Simulation summary

Task: estimate the r²SCAN+D3(BJ) result for BiSBr (P2₁/m, no. 11) (under biaxial strain of +0.8% in the (100) plane).
Answer: lowest zone-center optical phonon frequency (negative if imaginary) 38.48 cm-1

Q: What does r²SCAN give for InGaAl₂N₄ (R3m, no. 160)?
A: The enthalpy of formation is -0.9 eV per atom.

Q: What does r²SCAN give for K₂TlVSe₄ (I4̄2m, no. 121) (at p = 0.5 GPa)?
A: The atomic volume is 30 Å3/atom.

Q: What does rSCAN give for VCu₃ (Pm3̄m, no. 221)?
A: The DOS within ~0.2 eV of E_F is 0.478 states/eV per atom, the average v_F is 4.148 10⁵ m/s, the degree of spin polarisation around E_F is -6.24 % and the largest on-site spin moment is 2.341 μ_B.